1. RuIr4 (R-3m): r²SCAN+rVV10 atomic volume 13.9 Å^3/atom
2. Ga6P2AsSb3 (P3m1, No. 156), uniaxial strain ∥ [0001]: +2.4%: GAM (remark: without LO-TO splitting) highest Γ-point phonon frequency 328 cm-1
3. Pd3Ag (C2/m, No. 12): hybrid DFT (HSE06) atomic volume 15.5 Å^3/atom
4. CdZn4S2Te3 (Cm): DFT (r2SCAN) average nearest-neighbor distance around Zn (CN = 4) 2.536 angstrom